Calculated properties

* Pt5Pd (P4/mmm), Pd-site Cd, 1 out of 4: DFT-HSE06 near-Fermi-level density of states (DOS, window half-width ≈ 0.4 eV) 1.083 states/eV per atom
* Sc2HfIr2 (P-3m1): N12 near-Fermi-level density of states (DOS, window half-width ≈ 0.4 eV) 0.641 states/eV per atom
* Zr2VAl3 (R-3m), neutral Zr-on-V antisite, 24-atom cell: DFT-HSE06 near-Fermi-level density of states (DOS, window half-width ≈ 0.4 eV) 0.615 states/eV per atom
* La2Ir3CuP4 (P-4m2), neutral Cu-on-La antisite, 30-atom cell: DFT-PBEsol near-Fermi-level density of states (DOS, window half-width ≈ 0.4 eV) 0.420 states/eV per atom
* Sn5Ge3Si4 (Pm): v2-sregTM near-Fermi-level density of states (DOS, window half-width ≈ 0.4 eV) 0.096 states/eV per atom
* Pt2Ni3Cu5 (P-6m2): DFT-PBEsol near-Fermi-level density of states (DOS, window half-width ≈ 0.4 eV) 1.022 states/eV per atom, Voigt–Reuss–Hill shear modulus 79.42 GPa, VRH-averaged elastic modulus E 211.4 GPa, C11 361.7 GPa, C12 166.6 GPa, C13 121.5 GPa
* Ta2WMoP4 (P-6m2): HISS near-Fermi-level density of states (DOS, window half-width ≈ 0.4 eV) 0.338 states/eV per atom
* CeAl2Ge2 (P-3m1), neutral Ce monovacancy, supercell of 30 atoms: DFT-HSE06 (remark: doubtful: the cells may be in different spin or electronic states, so their differences needn't come from the stated change) near-Fermi-level density of states (DOS, window half-width ≈ 0.4 eV) 0.387 states/eV per atom, spin polarization P close to the Fermi level 53.97 %, total spin moment per cell 6.37 μ_B, largest atomic spin magnetic moment 1.055 μ_B
* Ba4Ru3O10 (Cmce), Ru-site Fe (site 1 of 2), 1 out of 6: DFT-HSE06 near-Fermi-level density of states (DOS, window half-width ≈ 0.4 eV) 0.065 states/eV per atom, spin polarization P close to the Fermi level -91.36 %, total spin moment per cell 10 μ_B, largest atomic spin magnetic moment 1.548 μ_B
* MgPd4Zn3 (P4/mmm), Mg-site Pb, Pb doping level: 25%: DFT-HSE06 near-Fermi-level density of states (DOS, window half-width ≈ 0.4 eV) 0.214 states/eV per atom
* Ba4Ga2O (P21/m), neutral Ga self-interstitial, supercell of 28 atoms: DFT (LDA) near-Fermi-level density of states (DOS, window half-width ≈ 0.4 eV) 0.659 states/eV per atom
* EuBi2O4Cl (P4/mmm), neutral antisite Bi on the Eu sublattice, supercell of 32 atoms: DFT-HSE06 near-Fermi-level density of states (DOS, window half-width ≈ 0.4 eV) 0.000 states/eV per atom, total spin moment per cell 18 μ_B, largest atomic spin magnetic moment 5.987 μ_B
* filled skutterudite YFe4P12, P-site Se, Se doping level: 8.33%: r²SCAN+rVV10 (remark: doubtful: the average over energy may be far from the value at the Fermi level itself, and can even change the other way) near-Fermi-level density of states (DOS, window half-width ≈ 0.4 eV) 0.082 states/eV per atom
* Hf2W2C3Si (P63/mmc): mBEEF near-Fermi-level density of states (DOS, window half-width ≈ 0.4 eV) 0.344 states/eV per atom
* Pt4Ti3PdSi2Ge2 (I4mm): MVS near-Fermi-level density of states (DOS, window half-width ≈ 0.4 eV) 0.442 states/eV per atom
* NbVN2 (P-6m2): rVV10 near-Fermi-level density of states (DOS, window half-width ≈ 0.4 eV) 0.357 states/eV per atom